Calculated properties

Task: estimate the r²SCAN+U result for CsMgUF6 [Imma].
Answer: mean Bader basin volume (Cs) 35.3 Å³, mean Bader basin volume (Mg) 4.5 Å³, mean Bader basin volume (U) 19.7 Å³ and mean Bader basin volume (F) 15.7 Å³

Task: estimate the r2SCAN meta-GGA result for SrFe2Ga9 [P6/mmm].
Answer: mean Bader basin volume (Sr) 19.9 Å³, mean Bader basin volume (Fe) 13.2 Å³ and mean Bader basin volume (Ga) 17.9 Å³

Task: estimate the r2SCAN meta-GGA result for C10H12IN3O6S [P21/m].
Answer: r2SCAN gap without the coupling 2.33 eV

Task: estimate the r2SCAN meta-GGA result for Ni3Au2Ga8 intermetallic [Cmmm].
Answer: interband ε2 (3 eV) 14 and interband ε2 (5 eV) 7.0